First-principles data

| crystal | symmetry | method | remark | formation energy [eV per atom] |
|---|---|---|---|---|
| Ti₃Co₃GeSi₂ | P6̄2m, No. 189 | SCAN | doubtful: it includes the strain energy of another functional's geometry | -0.71 |